GaN(10-10) surface with one terminal Ga-F bond per top-layer Ga and one terminal N-H bond per top-layer N, etch step *GaF + HCl(g) → *GaF-Cl + H (on 1 N) (HCl splitting its H-Cl bond), in-plane cell area of 0.99 nm² by r²SCAN+rVV10 (remark: not checked against measurements) → reaction barrier measured from the adsorbed initial state 2.45 eV, barrier height relative to the separated reactants 1.96 eV, E_a (reverse) 1.78 eV
fluorinated m-ZrO2(-111) at 18.0 F/nm², etch step HBr(g) → Br (on 1 Zr) + H (on 1 O), with the surface's Zr-F and Zr-F formed, and O-Zr and Zr-F parted (HBr splitting its H-Br bond, starting over Zr and O), in-plane cell area of 1.33 nm² by RPBE//r²SCAN+rVV10 (remark: not checked against measurements; a higher saddle may lie on the way; a lower path may exist; the saddle covers only a later part of the step; the surface is metastable, as it has a lower form) → reaction barrier measured from the adsorbed initial state 1.14 eV, barrier height relative to the separated reactants 1.39 eV, overall energy barrier (largest rise from any state to a later one) 1.46 eV
Si0.5Ge0.5(100)(2×1) with two Cl per dimer (one on each atom), etch step H(g) → H (on the site's neighbour Si), with none of the surface's bonds parted (the first reaction of H• near the Si-Si back bond of (*Si)2SiCl2; once the site has reacted with 1 Cl2), near the site: one Si that starts bonded to Si at 2.33, Si at 2.35, Si at 2.35 and Ge at 2.41 Å, 1.22 nm² cell by r²SCAN+rVV10 (remark: this method missed its lab check on barriers; another bond may react more easily; includes the strain of a crowded layer; one random arrangement of the alloy; semilocal DFT tends to lower or remove radicals' barriers; the saddle may be that of another motion) → reaction barrier measured from the adsorbed initial state 0.09 eV, barrier height relative to the separated reactants 0.02 eV, E_a (reverse) 0.85 eV, overall energy barrier (largest rise from any state to a later one) 0.09 eV
clean GaAs(110), reaction GeH4(g) → GeH3* + H* (dissociative adsorption; GeH3 goes to the Ga atom and H to the As atom) at two bonded surface atoms (bare Ga and bare As), 1.35 nm² cell by ωB97M-V//r²SCAN+rVV10 (remark: r2SCAN+rVV10 missed its lab check on barriers) → activation energy with respect to the adsorbed reactant 1.47 eV, transition state energy with respect to the isolated reactants 1.08 eV, energy barrier of the reverse step 1.18 eV, overall energy barrier (largest rise from any state to a later one) 1.47 eV
hydroxylated rutile SnO2(110) with 4.7 terminal and 4.7 bridging OH groups per nm², reaction O-H* + GaCl3 → O-GaCl2* + HCl (first ligand exchange), surface supercell of 1.29 nm² by r²SCAN+rVV10 (remark: this method missed its lab check on barriers; a lower path may exist; other bonds change too; sensitive to the slab's thickness) → activation energy with respect to the adsorbed reactant 1.18 eV, maximum uphill energy along the full pathway through desorption, from any state to any later one 1.42 eV
fluorinated α-Al2O3(0001) with 15.3×10¹⁴ F/cm², ligand transfer F* + AlCl2(CH3) → Cl* + AlFCl(CH3), which hands Cl to a top Al atom (originally bonded to 3 O and 3 F), cell area 1.37 nm² by r²SCAN+rVV10 (remark: this method missed its lab check on barriers; a surface atom is also pulled from its site) → reaction barrier with respect to the adsorbed reactant 1.46 eV, TS energy relative to separated reactants 1.06 eV, transition-state energy relative to the adsorbed products 0.27 eV
(0001) face of beta-Si3N4 carrying 6.0 NH2 and 6.0 NH groups per square nanometer, etch step (*N)2(*NH)SiBr + HF(g) + H2O(g) → (*N)2SiBrF···*NH2 + H2O(g) (HF adding across the Si-N back bond (to *NH), with H2O as the proton's relay), in-plane cell area of 1.50 nm² by rev-vdW-DF2//r²SCAN+rVV10 (remark: r2SCAN+rVV10 missed its lab check on barriers; a proton is already shared or passed in the adsorbed state) → reaction barrier measured from the adsorbed initial state 1.79 eV
α-cristobalite SiO2(101) surface with 4.9 single silanol groups/nm², reaction O-TiBr3* + H2O → O-TiBr2(OH)* + HBr (co-reactant's ligand exchange; following O-H* + TiBr4 → O-TiBr3* + HBr; the grafted Ti is bonded to one O of the surface), simulation cell of area 1.63 nm² by HSE06-D3(BJ)//r²SCAN+rVV10 (remark: r2SCAN+rVV10 missed its lab check on barriers) → ΔE‡ relative to the adsorbed reactants 0.95 eV, E_TS relative to the separated reactants -0.04 eV, reverse energy barrier from the product state before desorption 0.30 eV, maximum rise in energy from any state to a later one on the full reaction and desorption profile 1.10 eV
3C-SiC(001)-2×1 with the rest of the surface covered by H, reaction SiH3* → SiH2* + H* (decomposition of an adsorbed fragment; the group's H moves to a surface Si atom that is bonded to its site) at the two atoms of one dimer (Si-SiH3 and bare Si), surface supercell of 1.52 nm² by HSE06-D3(BJ)//r²SCAN+rVV10 (remark: r2SCAN+rVV10 missed its lab check on barriers) → activation energy barrier (E_a) 1.13 eV, energy barrier of the reverse step 1.16 eV
Pt(111) precovered with a quarter monolayer of fcc-hollow O in a (2×2) arrangement, reaction Pt(MeCp)Me3 → C9H15Pt* + H* (dissociative adsorption), surface supercell of 1.07 nm² by r²SCAN+rVV10 (remark: this method missed its lab check on barriers; its electronic state is in doubt) → activation energy with respect to the adsorbed reactant 1.10 eV, transition state energy with respect to the isolated reactants -0.24 eV, energy barrier of the reverse step 0.55 eV, overall energy barrier (largest rise from any state to a later one) 1.10 eV
hydroxylated anatase TiO2(001) (4.7 terminal OH nm⁻²), reaction O-H* + (O)2Ti(NMe2)2* → (O)3Ti(NMe2)* + HNMe2 (later ligand exchange; following O-H* + Ti(NMe2)4 → O-Ti(NMe2)3* + HNMe2 and then O-H* + O-Ti(NMe2)3* → (O)2Ti(NMe2)2* + HNMe2; the grafted Ti is bonded to two O of the surface), surface supercell of 1.28 nm² by RPBE//r²SCAN+rVV10 (remark: r2SCAN+rVV10 missed its lab check on barriers; a lower path may exist; the proton has already passed before the step; the starting fragment isn't quite the equation's) → E_a,fwd, largest local-minimum-to-saddle rise 0.77 eV
clean InN(000-1)-2×2 with In adatoms, reaction N2H4(g) → NH2* + NH2* (dissociative adsorption; NH2 goes to the In adatom and NH2 to the N rest atom) at an adatom and the nearest rest atom (bare In and bare N), 1.30 nm² cell by RPBE//r²SCAN+rVV10 (remark: r2SCAN+rVV10 missed its lab check on barriers) → activation energy with respect to the adsorbed reactant 1.23 eV, transition state energy with respect to the isolated reactants 0.49 eV, energy barrier of the reverse step 2.24 eV
Ge(111), with one H on each top Ge atom, etch step (*Ge)GeH3 + *Ge-H → *Ge + *Ge + GeH4(g) (GeH4 leaving, with a neighbour's H; once the site has reacted with 2 H2), 1.25 nm² cell by r²SCAN+rVV10 (remark: this method missed its lab check on barriers) → activation energy barrier 1.25 eV
amorphous HfO2 with 6.7 OH per nm², reaction O-H* + ZnEt2 → O-ZnEt* + C2H6 (first ligand exchange), 1.19 nm² cell by r²SCAN+rVV10 (remark: this method missed its lab check on barriers; one patch of a glass that a learned potential made) → activation energy with respect to the adsorbed reactant 0.61 eV, transition state energy with respect to the isolated reactants -0.45 eV, energy barrier of the reverse surface reaction, from adsorbed products 1.79 eV, maximum uphill energy along the full pathway through desorption, from any state to any later one 0.61 eV
hydroxylated hexagonal La2O3(0001), with 10.0 OH per nm², reaction OH* + phenol → OPh* + H2O (surface group's replacement), 1.20 nm² cell by RPBE//r²SCAN+rVV10 (remark: not checked against measurements; a barrierless path may exist; a higher saddle may lie on the way; the product isn't quite the equation's; the saddle covers only a later part of the step) → ΔE‡ (from an intermediate) 0.07 eV, transition state energy with respect to the isolated reactants 0.00 eV, maximum uphill energy along the full pathway through desorption, from any state to any later one 0.07 eV
LaAlO3 (amorphous), reaction Al-O + H2 → Al-H + H-O of one molecule with one Al-O bond, at a representative 1.78 Å Al–O bond, with the attacked Al coordinated by 4 O, and the leaving O by 2 Al and 1 La at 114° and 122° to that bond by r²SCAN+rVV10 (remark: barely checked against measurements; a learned potential made the glass; other bonds change too; probably about 0.2 eV too low, to judge by coupled cluster on molecules; the search is unsure in glasses with a metal; includes the molecule's move from another atom, where it may react more easily) → energy barrier relative to the most stable pre-reaction complex at the bond 2.01 eV